Calculated properties

Sc2InYN4 (space group P2/m) / N12 / transverse speed of sound in a polycrystal 4.528 km/s / elastic Debye temperature 649.8 K
Ag3In2GaTe6 (space group C2, No. 5) / SevenNet-0 (machine-learned potential) / transverse speed of sound in a polycrystal 1.329 km/s / elastic Debye temperature 137.7 K
In2SnSe5 (space group P1, No. 1) / PBEsol / transverse speed of sound in a polycrystal 1.432 km/s / elastic Debye temperature 148.9 K
Na2InScSeS3 (space group Pm, No. 6) / PBEsol / transverse speed of sound in a polycrystal 2.806 km/s / elastic Debye temperature 336.3 K
Nb2Mn (space group I4/mcm) / HSE06 / transverse speed of sound in a polycrystal 2.428 km/s / elastic Debye temperature 315.2 K
BaPbW2O6 (space group Fm-3m) / HSE06 / transverse speed of sound in a polycrystal 2.448 km/s / elastic Debye temperature 350.7 K
Ga2BAlN3P (space group Pm) / PBEsol / transverse speed of sound in a polycrystal 4.811 km/s / elastic Debye temperature 706.4 K
Mg4SO3 (space group Amm2, No. 38) / MACE-MPA-0 (machine-learned potential) / transverse speed of sound in a polycrystal 3.177 km/s / elastic Debye temperature 430.3 K
CuAu2Ag6Sn3 (space group C2/m, No. 12) / PBEsol / transverse speed of sound in a polycrystal 1.472 km/s / elastic Debye temperature 190.0 K
ordered Ba1.5Sr0.5Ag2Se3 (space group Cm, No. 8) / SevenNet-0 (machine-learned potential) / transverse speed of sound in a polycrystal 1.604 km/s / elastic Debye temperature 175.1 K
GaAl2P2As (space group Imm2, No. 44) / r²SCAN / transverse speed of sound in a polycrystal 3.867 km/s / elastic Debye temperature 461.9 K
Hf3Zr5S4 (space group Cm) / PET-OMat-S (machine-learned potential) / transverse speed of sound in a polycrystal 2.791 km/s / elastic Debye temperature 341.8 K
ordered BaPdTe0.75Se0.25 (space group Imm2, No. 44) / SevenNet-0 (machine-learned potential) / transverse speed of sound in a polycrystal 1.601 km/s / elastic Debye temperature 173.9 K
TaVAu10 (space group Imm2, No. 44) / PET-OMat-S (machine-learned potential) (remark: not the ground state) / transverse speed of sound in a polycrystal 1.490 km/s / elastic Debye temperature 192.9 K
CrB4 (space group Pnnm) / r²SCAN / transverse speed of sound in a polycrystal 8.044 km/s / elastic Debye temperature 1353 K
Cs3La3TeS5 (space group Cm, No. 8) / MACE-MPA-0 (machine-learned potential) / transverse speed of sound in a polycrystal 1.682 km/s / elastic Debye temperature 171.1 K
CuAgHgSiTe4 (space group I-4, No. 82) / r²SCAN / transverse speed of sound in a polycrystal 1.714 km/s / elastic Debye temperature 184.7 K
WRuIrRh (space group Pmmm, No. 47) / HSE06 / transverse speed of sound in a polycrystal 3.715 km/s / elastic Debye temperature 508.7 K
BeAg2IBr3 (space group Cm, No. 8) / PET-OMAD-S (machine-learned potential) / transverse speed of sound in a polycrystal 0.946 km/s / elastic Debye temperature 102.7 K
Cs2V2TeSSe4 (space group P1) / PBEsol / transverse speed of sound in a polycrystal 1.334 km/s / elastic Debye temperature 142.0 K
ScInSe3 (space group P21/m, No. 11) / PBEsol / transverse speed of sound in a polycrystal 1.629 km/s / elastic Debye temperature 181.5 K
AgPd2Pt5 (space group Amm2, No. 38) / PET-OMAD-S (machine-learned potential) / transverse speed of sound in a polycrystal 1.794 km/s / elastic Debye temperature 244.2 K
ordered ZnSe0.6S0.2Te0.2 (space group Cm, No. 8) / Stillinger-Weber (force field) / transverse speed of sound in a polycrystal 2.502 km/s / elastic Debye temperature 291.4 K
NaSbO2 (space group C2/c, No. 15) / PBEsol (remark: doubtful: it relaxed to a cell whose proportions differ from the given one's by over 8%) / transverse speed of sound in a polycrystal 2.203 km/s / elastic Debye temperature 294.8 K
InPSSe3 (space group P1) / r²SCAN / transverse speed of sound in a polycrystal 1.706 km/s / elastic Debye temperature 185.9 K
ordered CaSn2Se2.5S0.5 (space group Cmmm, No. 65) / PET-OMat-S (machine-learned potential) / transverse speed of sound in a polycrystal 2.239 km/s / elastic Debye temperature 247.1 K
Sc5GaN6 (space group Pmmm, No. 47) / r²SCAN / transverse speed of sound in a polycrystal 5.646 km/s / elastic Debye temperature 831.8 K
ordered Ga0.25In0.75As0.5P0.25Sb0.25 (space group Pm, No. 6) / PET-OMat-S (machine-learned potential) / transverse speed of sound in a polycrystal 2.188 km/s / elastic Debye temperature 236.0 K
Ca3SnPb2Se6 (space group C2/m) / PBEsol / transverse speed of sound in a polycrystal 2.257 km/s / elastic Debye temperature 250.1 K
ordered Cd0.5Hg0.5S0.25Se0.5Te0.25 (space group C2, No. 5) / PET-OMat-S (machine-learned potential) / transverse speed of sound in a polycrystal 1.477 km/s / elastic Debye temperature 157.7 K
FeCo2Ni5 (space group P2/m, No. 10) / EAM (force field) / transverse speed of sound in a polycrystal 2.862 km/s / elastic Debye temperature 428.3 K
Sc5InN6 (space group Pmmm, No. 47) / r²SCAN / transverse speed of sound in a polycrystal 5.445 km/s / elastic Debye temperature 789.7 K